Calculated properties

A neutral O vacancy (site 1 of 2) in La2IrRhP2O2 (P-4m2) (32-atom cell, from the pure elements) was studied in hybrid DFT (HSE06) (remark: doubtful: it includes the strain energy of another functional's geometry), where its formation energy equals 5.40 eV.